indium aluminum oxide InAlO3 (#9) by DFT-PBE (remark: doubtful: it includes the strain energy of another functional's geometry) → formation energy -2.19 eV/atom
NaBa2O6Cl (#225) by MACE-MPA-0 (machine-learned potential) → formation energy -1.16 eV/atom
Cd3Ga2SnO8 (Cm) by revTPSS (remark: doubtful: it includes the strain energy of another functional's geometry) → formation energy -1.45 eV/atom
HfTa2O6 (I4/mmm) by MACE-MPA-0 (machine-learned potential) → formation energy -2.90 eV/atom
alpha-NaFeO2-type SrHfN2 (R-3m) by DFT (LDA) → formation energy -1.72 eV/atom
4Ha-NbSe2, two-dimensional crystal, 1 layer by MACE-MPA-0 (machine-learned potential) (remark: doubtful: it includes the strain energy of another functional's geometry) → formation energy -0.85 eV/atom
HfZr2Si3N8 (#1) by TPSS (remark: doubtful: it includes the strain energy of another functional's geometry) → formation energy -1.16 eV/atom
Sc3P2 (P4/m) by DFT-r2SCAN (remark: doubtful: it includes the strain energy of another functional's geometry) → formation energy -1.36 eV/atom
gadolinium gallium oxide GdGaO3 (#12) by DFT-PBEsol → formation energy -2.72 eV/atom
In3Se2S (#8) by PET-OMat-S+D3(BJ) (machine-learned potential) → formation energy -0.53 eV/atom
silver bismuth oxide Ag2BiO3 (#7) by revPBE (remark: doubtful: it includes the strain energy of another functional's geometry) → formation energy -0.40 eV/atom
SnGeSeTe (#26) by rev-vdW-DF2 → formation energy -0.23 eV/atom